| Formula | Space group | System | Method | E_vac − E_CBM [eV] |
|---|---|---|---|---|
| zinc-blende Si0.5Ge0.5 | F-43m, #216 | (110) surface, hydrogen-terminated film, 5.9 Å thick | PBE+D2 | 3.17 |